Calculated properties

Q: What does PBEsol give for ZnAl2GeN4 (space group Pm)?
A: The density is 4.704 g/cm^3, the average nearest-neighbor distance is 1.871 Å, the a is 5.099 Å, the unit cell dimension b is 3.122 Å, the lattice parameter c is 5.499 Å and the cell angle beta (conventional cell) is 90.03 °.

Task: estimate the PBEsol result for ZrGe₃Si₂N₈ (space group No. 5) (-1.5% biaxial strain in the (001) plane).
Answer: atomic volume 11 Å^3/atom

Q: What does rSCAN give for a sheet of W2ReS6?
A: The workfunction is 4.1 eV.

Task: estimate the PET-MAD-S 1.6 (machine-learned potential) result for InGa₂Al₂Sb₅ (space group No. 160) (-2% biaxial strain in the (0001) plane).
Answer: atomic volume 29 Å^3/atom